crystal	case	theory	remark	¹⁷O quadrupole coupling C_Q (eQV_zz/h) [MHz]	asymmetry parameter of the nuclear quadrupole interaction
InGaZnO₄ with an amorphous structure	O atom (bonded to 2 In, 1 Ga and 1 Zn; 3.49 Å from the defect) at interstitial H (charge -1; as a hydroxyl; nearest metals Ga at 2.5 Å, In at 2.6 Å, Zn at 2.8 Å, Zn at 2.9 Å and In at 3.1 Å)	r2SCAN	such values missed their lab check; a learned potential made the glass; it may ionize in a larger cell; metals trap two of the electrons, and in HSE06 such forms are almost never as stable as charge +1	-2.11	0.01